Calculated properties

Task: estimate the r2SCAN+rVV10 result for a single Co adatom on Cu(111) with Ag in a quarter of its top layer (remark: the added element's arrangement is assumed).
Answer: nearest-neighbor Cu distance at the lowest-energy site 2.38 angstrom, zad − z_top(clean) at the lowest-energy site 1.40 angstrom, Bader charge at the lowest-energy site 0.20 e and absolute value of the Hirshfeld-projected spin moment on the adatom, most stable site 2.08 μB